DFT results

We ran r2SCAN+rVV10 on barium and tungsten co-doped HfO$_2$, monoclinic P21/c polymorph, 3.12% and 3.12% of cation sites respectively (0 GPa, Hf$_{30}$BaWO$_{64}$ quasirandom supercell, single configuration) and found that its average dynamical charge of Ba, Born (transverse) is 2.90 e, its average dynamical charge of Hf, Born (transverse) is 5.17 e, its average dynamical charge of W, Born (transverse) is 6.74 e and its average dynamical charge of O, Born (transverse) is -2.57 e.